vertical ZrS3/HfNBr heterostructure of monolayers by HSE06 with r2SCAN's spin-orbit shift => calculated bandgap of the bottom layer 2.972 eV, calculated bandgap of the top layer 2.013 eV
vertical PtS2/PtTeSe heterostructure of monolayers by HSE06 with r2SCAN's spin-orbit shift => calculated bandgap of the bottom layer 1.131 eV, calculated bandgap of the top layer 2.621 eV
GaGeTe on HfSeS by HSE06 with r2SCAN's spin-orbit shift => calculated bandgap of the bottom layer 1.411 eV, calculated bandgap of the top layer 1.585 eV
vertical HfSe2/HfSeS heterostructure of monolayers by HSE06 with r2SCAN's spin-orbit shift => calculated bandgap of the bottom layer 1.411 eV, calculated bandgap of the top layer 1.132 eV
vertical MoxW1−xSe2 (x = 0.75)/WSTe heterostructure of monolayers by HSE06 with r2SCAN's spin-orbit shift => calculated bandgap of the bottom layer 1.649 eV, calculated bandgap of the top layer 1.776 eV
vertical WS2/Cu2WS4 heterostructure of monolayers by HSE06 with r2SCAN's spin-orbit shift => calculated bandgap of the bottom layer 2.485 eV, calculated bandgap of the top layer 2.044 eV
vertical WTeSe/PtTe2 heterostructure of monolayers by HSE06 with r2SCAN's spin-orbit shift => calculated bandgap of the bottom layer 0.646 eV, calculated bandgap of the top layer 1.493 eV
Mo0.75W0.25Te2 on PtTeS by HSE06 with r2SCAN's spin-orbit shift (remark: unreliable, as it has next to no gap) => calculated bandgap of the bottom layer 1.230 eV, calculated bandgap of the top layer 1.328 eV
GeI2 on HfSe3 by HSE06 with r2SCAN's spin-orbit shift => calculated bandgap of the bottom layer 1.053 eV, calculated bandgap of the top layer 2.665 eV
ZrSe2 on PtTe2 by HSE06 with r2SCAN's spin-orbit shift (remark: unreliable, as it has next to no gap) => calculated bandgap of the bottom layer 0.646 eV, calculated bandgap of the top layer 1.075 eV
vertical WSTe/ZrS2 heterostructure of monolayers by HSE06 with r2SCAN's spin-orbit shift (remark: unreliable, as it has next to no gap) => calculated bandgap of the bottom layer 1.981 eV, calculated bandgap of the top layer 1.649 eV
vertical MoS2/WSeTe heterostructure of monolayers by HSE06 with r2SCAN's spin-orbit shift => calculated bandgap of the bottom layer 1.493 eV, calculated bandgap of the top layer 2.074 eV
PtSe2 on PtTeS by HSE06 with r2SCAN's spin-orbit shift => calculated bandgap of the bottom layer 1.230 eV, calculated bandgap of the top layer 1.741 eV
vertical GaS/WTe2 heterostructure of monolayers by HSE06 with r2SCAN's spin-orbit shift => calculated bandgap of the bottom layer 1.139 eV, calculated bandgap of the top layer 3.297 eV
WSi2N4 on In2Se3-oct by HSE06 with r2SCAN's spin-orbit shift => calculated bandgap of the bottom layer 1.504 eV, calculated bandgap of the top layer 2.730 eV
vertical WTeSe/BiOBr heterostructure of monolayers by HSE06 with r2SCAN's spin-orbit shift => calculated bandgap of the bottom layer 3.083 eV, calculated bandgap of the top layer 1.493 eV
In2Se3-oct on SiH by HSE06 with r2SCAN's spin-orbit shift (remark: unreliable, as it has next to no gap) => calculated bandgap of the bottom layer 2.907 eV, calculated bandgap of the top layer 1.504 eV
vertical MoxW1−xS2 (x = 0.5)/HfSe2 heterostructure of monolayers by HSE06 with r2SCAN's spin-orbit shift => calculated bandgap of the bottom layer 1.132 eV, calculated bandgap of the top layer 2.051 eV
SnSe2 on GeI2 by HSE06 with r2SCAN's spin-orbit shift => calculated bandgap of the bottom layer 2.665 eV, calculated bandgap of the top layer 1.452 eV
vertical PtTeSe/InSe heterostructure of monolayers by HSE06 with r2SCAN's spin-orbit shift => calculated bandgap of the bottom layer 2.388 eV, calculated bandgap of the top layer 1.131 eV
vertical HfS2/SiH heterostructure of monolayers by HSE06 with r2SCAN's spin-orbit shift => calculated bandgap of the bottom layer 2.907 eV, calculated bandgap of the top layer 2.007 eV
vertical GaTe/BiI3 heterostructure of monolayers by HSE06 with r2SCAN's spin-orbit shift => calculated bandgap of the bottom layer 2.164 eV, calculated bandgap of the top layer 2.105 eV
vertical PtTeS/MoSeS heterostructure of monolayers by HSE06 with r2SCAN's spin-orbit shift => calculated bandgap of the bottom layer 1.938 eV, calculated bandgap of the top layer 1.230 eV
Mo0.25W0.75S2 on MoSi2N4 by HSE06 with r2SCAN's spin-orbit shift => calculated bandgap of the bottom layer 2.396 eV, calculated bandgap of the top layer 2.048 eV